Simulation summary

Boltzmann equation in r2SCAN predicts that AlZnAsS (R3m) (temperature: 300) has a r2SCAN direction-averaged lattice thermal conductivity κL at 300 K of 17.2 W/m·K, a lowest principal lattice thermal conductivity at 300 K from the phonon Boltzmann equation with r2SCAN force constants of 17.17 W/m·K, a ratio of maximum to minimum directional lattice thermal conductivity at 300 K from the Boltzmann transport equation with the r2SCAN functional of 1.00, an average phonon linewidth-to-frequency ratio at 300 K from the Boltzmann transport equation with r2SCAN of 1.00 % and a proportion of κL due to wave-like phonon tunnelling at 300 K (Boltzmann equation, r2SCAN) of 0.51 %.
Boltzmann equation in r2SCAN predicts that ZnSi5As2 (P-4m2) (temperature: 300) has a r2SCAN direction-averaged lattice thermal conductivity κL at 300 K of 25.4 W/m·K, a lowest principal lattice thermal conductivity at 300 K from the phonon Boltzmann equation with r2SCAN force constants of 14.64 W/m·K, a ratio of maximum to minimum directional lattice thermal conductivity at 300 K from the Boltzmann transport equation with the r2SCAN functional of 2.10, an average phonon linewidth-to-frequency ratio at 300 K from the Boltzmann transport equation with r2SCAN of 0.44 % and a proportion of κL due to wave-like phonon tunnelling at 300 K (Boltzmann equation, r2SCAN) of 0.35 %.
Boltzmann equation in r2SCAN gives Ta3ScS6 (P6_3/mcm) (temperature: 300) (remark: without scattering by electrons) a r2SCAN direction-averaged lattice thermal conductivity κL at 300 K of 22.5 W/m·K, a lowest principal lattice thermal conductivity at 300 K from the phonon Boltzmann equation with r2SCAN force constants of 8.10 W/m·K and a ratio of maximum to minimum directional lattice thermal conductivity at 300 K from the Boltzmann transport equation with the r2SCAN functional of 3.67.
Boltzmann equation in r2SCAN gives manganese germanium diphosphide chalcopyrite (temperature: 300) (remark: without scattering by spins) a r2SCAN direction-averaged lattice thermal conductivity κL at 300 K of 15.5 W/m·K, a lowest principal lattice thermal conductivity at 300 K from the phonon Boltzmann equation with r2SCAN force constants of 14.61 W/m·K and a ratio of maximum to minimum directional lattice thermal conductivity at 300 K from the Boltzmann transport equation with the r2SCAN functional of 1.19.
Boltzmann equation in r2SCAN predicts that ScY3Si4O14 (P2) (temperature: 300) has a r2SCAN direction-averaged lattice thermal conductivity κL at 300 K of 6.4 W/m·K, a lowest principal lattice thermal conductivity at 300 K from the phonon Boltzmann equation with r2SCAN force constants of 4.72 W/m·K, a ratio of maximum to minimum directional lattice thermal conductivity at 300 K from the Boltzmann transport equation with the r2SCAN functional of 1.63, an average phonon linewidth-to-frequency ratio at 300 K from the Boltzmann transport equation with r2SCAN of 1.62 % and a proportion of κL due to wave-like phonon tunnelling at 300 K (Boltzmann equation, r2SCAN) of 6.79 %.
Boltzmann equation in r2SCAN gives ordered Mg0.25Zn0.75S (P-43m) (temperature: 300) a r2SCAN direction-averaged lattice thermal conductivity κL at 300 K of 19.1 W/m·K, a lowest principal lattice thermal conductivity at 300 K from the phonon Boltzmann equation with r2SCAN force constants of 19.12 W/m·K, a ratio of maximum to minimum directional lattice thermal conductivity at 300 K from the Boltzmann transport equation with the r2SCAN functional of 1.00, an average phonon linewidth-to-frequency ratio at 300 K from the Boltzmann transport equation with r2SCAN of 1.33 % and a proportion of κL due to wave-like phonon tunnelling at 300 K (Boltzmann equation, r2SCAN) of 1.22 %.
Boltzmann equation in r2SCAN gives MgWMoN4 (R3m) (temperature: 300) a r2SCAN direction-averaged lattice thermal conductivity κL at 300 K of 74.6 W/m·K, a lowest principal lattice thermal conductivity at 300 K from the phonon Boltzmann equation with r2SCAN force constants of 23.29 W/m·K, a ratio of maximum to minimum directional lattice thermal conductivity at 300 K from the Boltzmann transport equation with the r2SCAN functional of 4.30, an average phonon linewidth-to-frequency ratio at 300 K from the Boltzmann transport equation with r2SCAN of 0.36 % and a proportion of κL due to wave-like phonon tunnelling at 300 K (Boltzmann equation, r2SCAN) of 0.11 %.
Boltzmann equation in r2SCAN predicts that Be2GeO4 (I-42m) (temperature: 300) has a r2SCAN direction-averaged lattice thermal conductivity κL at 300 K of 62.1 W/m·K, a lowest principal lattice thermal conductivity at 300 K from the phonon Boltzmann equation with r2SCAN force constants of 53.99 W/m·K, a ratio of maximum to minimum directional lattice thermal conductivity at 300 K from the Boltzmann transport equation with the r2SCAN functional of 1.45, an average phonon linewidth-to-frequency ratio at 300 K from the Boltzmann transport equation with r2SCAN of 0.40 % and a proportion of κL due to wave-like phonon tunnelling at 300 K (Boltzmann equation, r2SCAN) of 0.00 %.
Boltzmann equation in r2SCAN predicts that AuCsSiP2 (Cmme) (temperature: 300) has a r2SCAN direction-averaged lattice thermal conductivity κL at 300 K of 2.51 W/m·K, a lowest principal lattice thermal conductivity at 300 K from the phonon Boltzmann equation with r2SCAN force constants of 0.56 W/m·K, a ratio of maximum to minimum directional lattice thermal conductivity at 300 K from the Boltzmann transport equation with the r2SCAN functional of 8.86, an average phonon linewidth-to-frequency ratio at 300 K from the Boltzmann transport equation with r2SCAN of 1.80 % and a proportion of κL due to wave-like phonon tunnelling at 300 K (Boltzmann equation, r2SCAN) of 3.00 %.
Boltzmann equation in r2SCAN predicts that AlLuTeO6 (P312) (temperature: 300) has a r2SCAN direction-averaged lattice thermal conductivity κL at 300 K of 13.1 W/m·K, a lowest principal lattice thermal conductivity at 300 K from the phonon Boltzmann equation with r2SCAN force constants of 11.45 W/m·K, a ratio of maximum to minimum directional lattice thermal conductivity at 300 K from the Boltzmann transport equation with the r2SCAN functional of 1.22, an average phonon linewidth-to-frequency ratio at 300 K from the Boltzmann transport equation with r2SCAN of 0.81 % and a proportion of κL due to wave-like phonon tunnelling at 300 K (Boltzmann equation, r2SCAN) of 1.10 %.
Boltzmann equation in r2SCAN predicts that AlCdGe3Si3AsS (R3m) (temperature: 300) has a r2SCAN direction-averaged lattice thermal conductivity κL at 300 K of 17.7 W/m·K, a lowest principal lattice thermal conductivity at 300 K from the phonon Boltzmann equation with r2SCAN force constants of 6.07 W/m·K, a ratio of maximum to minimum directional lattice thermal conductivity at 300 K from the Boltzmann transport equation with the r2SCAN functional of 3.88, an average phonon linewidth-to-frequency ratio at 300 K from the Boltzmann transport equation with r2SCAN of 0.67 % and a proportion of κL due to wave-like phonon tunnelling at 300 K (Boltzmann equation, r2SCAN) of 0.50 %.
Boltzmann equation in r2SCAN gives BeSi3As2 (I-4m2) (temperature: 300) a r2SCAN direction-averaged lattice thermal conductivity κL at 300 K of 74.3 W/m·K, a lowest principal lattice thermal conductivity at 300 K from the phonon Boltzmann equation with r2SCAN force constants of 51.83 W/m·K, a ratio of maximum to minimum directional lattice thermal conductivity at 300 K from the Boltzmann transport equation with the r2SCAN functional of 1.65, an average phonon linewidth-to-frequency ratio at 300 K from the Boltzmann transport equation with r2SCAN of 0.29 % and a proportion of κL due to wave-like phonon tunnelling at 300 K (Boltzmann equation, r2SCAN) of 0.07 %.